Calculated properties

crystal & space group & theory & remark & formation energy from the elements [eV per atom] & experiment \\
\hline
Ti$_{2}$NiH$_{2}$ & No. 139 & HSE06 hybrid DFT & doubtful: it relaxed to a cell whose proportions differ from the given one's by over 8% & -0.4 & - \\
CaCo$_{2}$BP & No. 107 & optB86b-vdW & - & -0.7 & - \\
BiSb$_{3}$Se$_{2}$Te$_{4}$ & No. 160 & r²SCAN+rVV10+SOC & doubtful: it includes the strain energy of another functional's geometry & -0.2 & - \\
YIr2B2C & I4/mmm & HSE06 hybrid DFT & doubtful: it includes the strain energy of another functional's geometry & -0.7 & - \\
LaPd2Al3 & P6/mmm & r²SCAN+rVV10 & - & -0.9 & - \\
Ir4As4TeSe3 & R3 & r2SCAN meta-GGA & - & -0.6 & - \\
Pt$_{3}$TeS$_{3}$Se$_{2}$ & No. 156 & r²SCAN+D3(BJ) & - & -0.4 & - \\
Zr2SiGe & Pmn21 & HSE06 hybrid DFT & - & -1.0 & - \\
Zr$_{5}$VN$_{6}$ & No. 164 & HSE06 hybrid DFT & not the ground state; doubtful: it includes the strain energy of another functional's geometry & -1.7 & - \\
D1a Ni$_{4}$W & - & r2SCAN meta-GGA & - & -0.1 & - \\
InNbO$_{3}$ & No. 160 & RPA@r²SCAN & - & -2.1 & - \\
A15 Nb$_{3}$Te & - & HSE06 hybrid DFT & doubtful: it includes the strain energy of another functional's geometry & -0.3 & - \\
Mg2Zn3S3Te2 & R3m & PET-OMAD-S (machine-learned potential) & - & -0.8 & - \\
ScAgNiSn & No. 216 & r2SCAN meta-GGA & - & -0.4 & - \\
TiMoSeTe$_{3}$ & No. 156 & MS1 & doubtful: it includes the strain energy of another functional's geometry & -0.5 & - \\
CsNaCdSnS$_{4}$ & No. 82 & MS0 & - & -0.9 & - \\
Cu$_{2}$MoBr$_{6}$ & No. 148 & HSE06+D3(BJ) & - & -0.7 & - \\
Ca2HfZrSb3P & Pm & r2SCAN meta-GGA & - & -1.0 & - \\
BaCaAg$_{4}$Si$_{4}$ & No. 65 & DFT (PBEsol) & - & -0.3 & - \\
GaAl$_{3}$P$_{3}$As & No. 25 & WC & - & -0.5 & - \\
YNiSi & No. 129 & r²SCAN+rVV10 & - & -0.8 & - \\
rock-salt GeSe & No. 225 & MACE-MPA-0 (machine-learned potential) & - & -0.2 & GeSe (Pnma): formation enthalpy = -50.3 kJ/mol, or -0.261 eV/atom (298.15 K, fluorine combustion calorimetry) \\
NaNbTe2 & P-6m2, hexagonal & DFT (PBEsol) & - & -0.6 & - \\
Sr$_{3}$CaSe$_{8}$ & No. 3 & SCAN & doubtful: it includes the strain energy of another functional's geometry & -1.5 & - \\